First-principles data

formula & space group & case & theory & remark & result \\
\hline
Si$_{3}$N$_{4}$ & - & N primary knock-on atom (PKA), β-Si3N4 structure, off the threefold axes, bonded to 3 Si, 182-atom cell at 0 K, kicked along [-0.28 -0.4 0.68 1], 27° from pointing at a bonded neighbour, on a line that passes 0.5 Å from the N atom 2.8 Å ahead, one trajectory after a recoil of 27.1 eV & r2SCAN molecular dynamics & - & PE at 26.26 fs, referenced to the perfect lattice 15.61 eV; PE at 39.96 fs, referenced to the perfect lattice 19.67 eV; PE at 58.09 fs, referenced to the perfect lattice 18.98 eV; PE at 88.11 fs, referenced to the perfect lattice 18.47 eV; PE at 130.17 fs, referenced to the perfect lattice 17.40 eV; PE at 196.84 fs, referenced to the perfect lattice 15.63 eV \\
Si & #227 & Si primary knock-on atom (PKA), bonded to 4 Si, 144-atom cell at 0 K, kicked about 3° off [111], 3° from pointing at a bonded neighbour, on a line that passes 0.1 Å from the Si atom 2.4 Å ahead, one trajectory after a recoil of 13.1 eV & r2SCAN molecular dynamics & - & PE at 3.58 fs, referenced to the perfect lattice 1.06 eV; PE at 4.82 fs, referenced to the perfect lattice 2.06 eV; PE at 7.51 fs, referenced to the perfect lattice 5.26 eV; PE at 11.07 fs, referenced to the perfect lattice 7.93 eV; PE at 16.54 fs, referenced to the perfect lattice 4.10 eV; PE at 25.19 fs, referenced to the perfect lattice 3.59 eV \\
SiC & #186 & C primary knock-on atom (PKA), 4H polytype, on one of the polytype's inequivalent sites, bonded to 4 Si, 192-atom cell at 0 K, kicked about 3° off the line of one of its bonds, towards that neighbour, 3° from pointing at a bonded neighbour, 68° from the c axis, on a line that passes 0.1 Å from the Si atom 1.9 Å ahead, one trajectory after a recoil of 42.8 eV & HSE06 on r2SCAN geometries & not checked against measurements & trajectory maximum of E$_{pot}$ − E$_{pot}$(perfect crystal) 34.84 eV \\